Calculated properties

## Si: silicon with 1 Al and 1 F added, in charge state +1, structure 054cb9
DFT (r2SCAN) results
E − E_start: -0.67 eV